Compound, Symmetry, Case, Theory, Remark, Result
clean RuAl(110) surface, -, "surface Al atom (bonded to 6 Ru and 3 Al, and to O of the adsorbate; 0.1 Å above the adsorbate-free surface's top heavy atom) beside intact adsorbed EtCOOH, surface coverage 1.00 nm⁻²", r2SCAN on r2SCAN+rVV10 geometries, -, "net Bader charge of the aluminum atom in the ground state 1.93 e; QTAIM charge of Al in the presence of the core hole, including the hole's charge 0.74 e"
OsSi, Pm-3m, off-center O on Os's site, DFT (r2SCAN), not checked against measurements, "formation energy above that of the most favorable O site, at the Os-rich extreme where the formation energy of a native defect falls to zero 0.00 eV; formation energy above that of the most favorable O site, at the Si-rich extreme where the formation energy of a native defect falls to zero 0.00 eV; formation energy relative to the most stable O site, at the midpoint of the chemical potential range 0.00 eV"